## NbHf₄N₄(001) surface in I4/m, No. 87, 6.8 Å film
hybrid DFT (HSE06) results
calculated E_gap: 0.00 eV

## ZnCd₅S₆ in Pm, No. 6, neutral Cd-site vacancy (site 5 of 5), 24-atom cell, from the pure elements
PET-OMat-S+D3(BJ) (machine-learned potential) results
E_f: 3.99 eV

## Rh₇Sc₄Ge₆ in Im3̄m, No. 229, Bi dopant on a Ge site, 16.7% Bi
DFT (LDA) results
average DOS within approximately ±0.4 eV of the Fermi level: 0.420 states/eV per atom

## Zn₂AgPd₈ in C2/m, No. 12
hybrid DFT (HSE06) results
calculated E_gap: 0.00 eV

## cadmium indium oxide (CdIn₂O₄) in I4₁/amd, No. 141, Ag dopant on a Cd site, 1 in 4
Hartree-Fock results
remark: doubtful: the run may have ended in a false, metastable or unconverged electronic or spin state
largest on-site spin moment: 0.285 μB

## RhSn in P63/mmc, (11-20) surface, 7.8 Å film
DFT (LDA) results
remark: doubtful: it includes the strain energy of another functional's geometry
γ_surf: 1.59 J m-2

## τ-manganese aluminum, Ta dopant on a Mn site, 1 in 16
DFT-PBEsol results
substitution energy E_sub: 0.85 eV

## Cu₂V₃ in I4/mmm, No. 139
r²SCAN+rVV10 results
average DOS within approximately ±0.4 eV of the Fermi level: 0.718 states/eV per atom

## BaCaAu2As2 in P-3m1, (11-20) surface, 8.9 Å film
HSEsol+SOC results
remark: doubtful: it includes the strain energy of another functional's geometry
γ_surf: 0.85 J m-2

## Ba2CdZnO2S2 in P3m1, (11-20) surface, 4.1 Å film
r²SCAN+rVV10 results
calculated direct gap E_g,dir: 2.858 eV

## AlAg₂ in Cm, No. 8, neutral Al-site vacancy (site 1 of 2), 36-atom cell
DFT (r2SCAN) results
average outward displacement of the defect's nearest neighbors: -0.025 Å
maximum host-atom displacement Δr_max: 0.053 Å

## GaCoZr₄(101) surface in P4/mcc, No. 124, 8.3 Å film
DFT (r2SCAN) results
electron work function: 3.60 eV

## Ga3AlP4 in C2221, Si substituting for Ga (site 1 of 2), 1 in 12
DFT (r2SCAN) results
lattice parameter a: 10.90 Å
lattice constant b: 10.89 Å
c lattice constant: 5.435 Å
average bond length at the dopant site (4 nearest neighbors): 2.285 Å
lattice volume change on a per-atom basis: -0.845 %

## SrSiAs₂(110) surface in I4̄2d, No. 122, 12.6 Å film
PBEsol+D3(BJ) results
E_vac − E_CBM: 3.07 eV

## Rh₇Ti in Fm3̄m, No. 225, Mg dopant on a Ti site, 1 in 4
DFT (r2SCAN) results
average DOS within approximately ±0.4 eV of the Fermi level: 0.959 states/eV per atom

## Bi₆CaSr in P4/mmm, No. 123, neutral Ca-site vacancy, 32-atom cell, from the pure elements
hybrid DFT (HSE06) results
remark: doubtful: it includes the strain energy of another functional's geometry
E_f: 2.04 eV

## Pt₂MgCa₂, slab model of the (100) surface, about 9 Å thick, with Cd for the outermost Ca
DFT (r2SCAN) results
remark: doubtful
average DOS within approximately ±0.2 eV of the Fermi level: 0.377 states/eV per atom

## Ga₈Te₅SeS₂ in Pm, No. 6
evGW@r²SCAN results
calculated E_gap: 1.56 eV

## Rh₅Ta₄ in I4/mmm, No. 139
r²SCAN+SOC results
average DOS within approximately ±0.2 eV of the Fermi level: 0.812 states/eV per atom

## Mg2ZnCdTeSe3 in Cm
WC results
remark: doubtful: it includes the strain energy of another functional's geometry
formation energy per atom: -0.79 eV per atom

## La6InPbGe in P-6
PET-OMAD-S (machine-learned potential) results
formation energy per atom: -0.52 eV per atom

## GaAl2PSb2 in Cm, (010) surface, 4.2 Å film
DFT-PBEsol results
calculated E_gap: 1.48 eV

## Ni₃MgF₈ in R3̄m, No. 166
HSE03 results
net magnetization: 0.50 Bohr magnetons per atom

## Ti2CSb in P63/mmc, (10-10) surface, 11.1 Å film
r²SCAN+SOC results
average DOS within approximately ±0.2 eV of the Fermi level: 0.786 states/eV per atom